Formula & Symmetry & System & Functional & Remark & Result \\
\hline
wurtzite gallium nitride & #186 & antisite nitrogen on the gallium sublattice, charge +1, spin 1/2, about C3v symmetry, nucleus: Ga with 4 N at 1.95 to 1.97 Å, 5.57 Å from the atom with the most spin & HSE & - & quadrupole coupling eQVzz/h of ⁶⁹Ga 6.28 MHz; field-gradient asymmetry η 0.00; net spin on the atom (in its Voronoi cell) 0.000 electrons; net p spin on the atom (in its PAW sphere) -0.001 electrons \\
IGZO (InGaZnO$_{4}$) & #10 & gallium–oxygen defect pair (Ga$_\text{Zn}$–O$_\text{i}$), Ga and Zn ordered in rows, charge 0, spin 1/2, about C1 symmetry, nucleus: Ga with 5 O at 1.82 to 2.25 Å, 4.21 Å from the atom with the most spin & PBEsol on HSE06 geometries & this charge is never the stable one & quadrupole coupling eQVzz/h of ⁶⁹Ga 17.6 MHz; net spin on the atom (in its Voronoi cell) 0.004 electrons \\
β-Ga2O3 & C2/m & F on O's site next to a vacancy of Ga, charge 0, spin 1, on the Ga site with 4 O at a mean 1.84 Å and the O site with 3 Ga at a mean 1.91 Å, about C1 symmetry, nucleus: Ga with 6 O at 1.92 to 2.10 Å, 1.98 Å from the atom with the most spin, mean of 2 alike & PBEsol on HSE06 geometries & - & quadrupole coupling eQVzz/h of ⁶⁹Ga 11.0 MHz; net spin on the atom (in its Voronoi cell) -0.006 electrons \\